Simulation summary

| Formula | Symmetry | Functional | Remark | Result |
|---|---|---|---|---|
| chalcopyrite MgGeAs2 | - | DFT (r2SCAN) | - | mean vibrational wavenumber of the Mg sublattice 243 cm-1; mean vibrational wavenumber of the Ge sublattice 188 cm-1; mean vibrational wavenumber of the As sublattice 165 cm-1 |
| monoclinic Ba2SrCaO4 (barium strontium calcium oxide) | P2/m, no. 10 | DFT (r2SCAN) | - | specific heat capacity at constant volume cV (T = 298 K) 0.391 J/(g K) |
| trigonal BaCoO2 (barium cobalt oxide) | P3121, no. 152 | r²SCAN+U and HSE06 | signs depend on the cell's orientation | piezoelectric coefficient d11 9.8 pC/N; piezoelectric coefficient d14 4.0 pC/N |
| tetragonal Ba3SiS5 | I4/mcm, no. 140 | r²SCAN+rVV10 | without LO-TO splitting | highest optical phonon frequency at Γ 546 cm-1 |